DFT results

Crystal, System, Method, Remark, Relative energy of the initial configuration (zero: neutral passivated defect alone + gaseous H₂S) [eV], Transition-state energy ETS referenced to the isolated neutral passivated dangling bond and H₂S(g) [eV]
Si DB with Si_2O backbonding near the interface of HfO₂/SiO₂/Si(001), "0.5 Å into the Si from interface 4, the lower (001) face of Si against SiO2, total charge 0, reaction: Si-H + H2S → Si-SH + H2", RPBE, one path at one site in one model; not checked against measurements, 0.37, 1.86